Formula & Symmetry & Case & Functional & Surface energy σ [J m⁻²] \\
\hline
NiAs-type NiTe & P63/mmc & (10-10) surface, 6.9 Å film & CHGNet 0.3.0 (machine-learned potential) & 0.33 \\